Simulation summary

With r2SCAN, we obtain for W replacing Sc at the coincidence interface between Al$_3$Sc(111) and Ru(0001) (solute coverage 1 atom per 0.87 nm², 3:13 coincidence cell, 16.1° rotation, Ru strained 2.7% and 2.7%) (remark: not checked against measurements; an idealized interface, with no sites tried inside the Ru) an energy of the solute at its most stable segregation site minus that on a substitutional site in bulk Al$_3$Sc of -1.27 eV. Calculations on W substituting for Al at the Σ3 (112)[1-10] symmetric tilt grain boundary in L12 Al3Sc (substituting for Al 3.4 Å from the boundary plane, one solute atom per 1.64 nm²) with r2SCAN (remark: not checked against measurements) yield a ΔE$_{seg}$ from a substitutional site in bulk Al$_3$Sc (negative = attractive) of 0.08 eV. Calculations on Ru_Sc at the CSL interface between Al$_3$Sc(111) and bilayer graphene (one solute in every 0.87 nm², 3:16 surface cells coincident, 30° twist, graphene lattice strained by 1.8% and 1.8%) with rev-vdW-DF2 (remark: not checked against measurements; an idealized interface, with no sites tried inside the graphene) yield an energy of the solute at its most stable segregation site minus that on a substitutional site in bulk Al$_3$Sc of -1.03 eV.